Computed values

tetragonal (P42/nmc) ZrO2 with La on 6.25% of the cation sites and compensating vacancies on 1.56% of the O sites (clamped to the polar phase's (111) plane at -3% biaxial strain, in its own lowest orientation, one quasi-random Zr30La2O63 cell) was studied in r²SCAN+rVV10 (remark: the tetragonal cell is distorted, and is tetragonal only on average), where its mean Bader charge of La equals 2.16 e, its mean Bader charge of Zr equals 2.68 e and its mean Bader charge of O equals -1.34 e. Within r²SCAN+rVV10, Hf0.5Zr0.5O2 (polar orthorhombic Pca2₁) doped with La on 6.25% of the cation sublattice and charge-balanced by vacancies on 1.56% of O sites ((001) epitaxial film, +2% biaxial strain, alloy modeled by one Hf15Zr15La2O63 SQS) is found to have a mean Bader charge of La of 2.15 e, a mean Bader charge of Hf of 2.73 e, a mean Bader charge of Zr of 2.68 e and a mean Bader charge of O of -1.36 e. t-phase ZrO2 (P42/nmc) with 12.5% La (cation-site basis) and 3.12% compensating O vacancies (O-site basis) (in-plane lattice fixed to the polar phase's (111) plane at -2% biaxial strain, most stable orientation of this phase, one Zr28La4O62 special quasirandom structure) was studied in r²SCAN+rVV10 (remark: the tetragonal cell is distorted, and is tetragonal only on average), where its mean Bader charge of La equals 2.14 e, its mean Bader charge of Zr equals 2.69 e and its mean Bader charge of O equals -1.35 e.